Computed values

the gas-phase ion-pair formation e⁻ + AlH2(OSiH3) → AlH(OSiH3)⁺ + H⁻ + e⁻ | B2GP-PLYP-D3(BJ)//ωB97X-D3(BJ) (remark: not checked against measurements) | 0 K thermochemical limit for the reaction: 9.93 eV